Crystal & System & Theory & Remark & Bader charge Q$_B$ (reacting Zr, TS) [e] & Bader charge Q$_B$ (reacting O, TS) [e] & Bader charge Q$_B$ (reacting P, TS) [e] & Bader charge Q$_B$ (reacting F, TS) [e] \\
\hline
bare monoclinic ZrO2(-111) & etch step PF3(g) → F (on 1 Zr) + PF2 (on 1 O and 2 Zr) (PF3 breaking its P-F bond), 1.33 nm² cell & r2SCAN+rVV10 & the saddle covers only a later part of the step; charges from the smooth valence density & 2.71 & -1.49 & 2.30 & -0.74 \\